We ran DFT-PBEsol on hexagonal Mo₂Ru₃Ni₃ (space group #187) and found that its electronic density of states near the Fermi level (within about 0.4 eV) is 0.822 states/eV per atom.
We ran optB88-vdW on a two-dimensional (2D) nanosheet of monoclinic Al₃B₅N₅P₃ (space group #8) (2-layer-thick film) and found that its harmonic average of the effective mass of holes over crystal directions is 0.336 mₑ.
We ran r2SCAN-L on Ag substituting for Ru in RuNiCu (space group P3m1) (1 in 9) (remark: doubtful: it includes the strain energy of another functional's geometry) and found that its ΔE_sub is 0.6 eV.
We ran DFT-r2SCAN on the tetragonal MnFe₂PdNi₂(110) surface (space group #123) (3.7 Å thin film) and found that its average nearest-neighbor distance is 2.420 Å, its vertical distance between the film's topmost and bottommost nuclei is 2.124 Å and its minimum atomic pair distance r_min is 2.328 Å.
We ran DFT-HSE06 on trigonal Y₂Pd₆In (space group #164) and found that its formation enthalpy is -0.9 eV/atom.
We ran r2SCAN+SOC on the hexagonal Y₆GaAs₂(10-10) surface (space group #189) (6.8 Å thin film) and found that its work function is 2.9 eV.
When monoclinic AgBO₂ (space group #15) is calculated with PBEsol+D3(BJ), the conduction-band effective mass is 0.67 mₑ.
We ran DFT-PBEsol on tetragonal AgPd₅InSb (space group #107) and found that its electronic density of states near the Fermi level (within about 0.4 eV) is 0.441 states/eV per atom and its highest Γ-point phonon frequency of the simulation cell is 180.9 1/cm.
We ran DFT-HSE06 on Vac_Cu[0] (next to 4 Cu, 3 Ga, 3 Sc and 1 Zr) in hexagonal ScZrCu₄Ga₂ (space group #187) (pure-element reservoirs, 32-atom supercell) (remark: doubtful: it includes the strain energy of another functional's geometry) and found that its energy of formation is 1.1 eV.
We ran GFN1-xTB (tight binding) on tetragonal Ge₃C₂ (space group #119) and found that its electronic density of states near the Fermi level (within about 0.4 eV) is 0.017 states/eV per atom.
We ran DFT-HSE06 on Gd_Sc in wolframite-type ScTaO₄ (space group #13) (on 1 of 4 sublattice sites) and found that its theoretical maximum bandgap in the neighbourhood of the Fermi energy is 5.759 eV, its theoretical E_gap (HOMO-LUMO) is 5.759 eV, its net spin magnetisation per cell is 7 μ_B and its maximum atom-resolved spin moment is 6.837 μ_B.
We ran DFT-HSE06 on the trigonal BeZn₂Se₂Te(11-20) surface (space group #156) (4.0 Å thin film) and found that its average nearest-neighbor distance is 2.300 Å, its vertical distance between the film's topmost and bottommost nuclei is 2.368 Å and its minimum atomic pair distance r_min is 2.148 Å.
When P_O (site 2 of 3) in double perovskite Ca₃TeO₆ (on 1 of 24 sublattice sites) is calculated with DFT-PBEsol, the net spin magnetisation per cell is 1 μ_B and the maximum atom-resolved spin moment is 0.417 μ_B.
We ran HISS on the monoclinic La₆GeSe₅(010) surface (space group #12) (19.3 Å thin film) and found that its work function is 2.3 eV.
We ran r2SCAN+SOC on the (010) surface of KSnH (space group P21/m) (9.2 Å film) and found that its electron affinity is 2.7 eV.
We ran MACE-MPA-0 (machine-learned potential) on Vac_La[0] in hexagonal La₂AsSb (space group #194) (pure-element reservoirs, 32-atom supercell) and found that its energy of formation is 5.0 eV.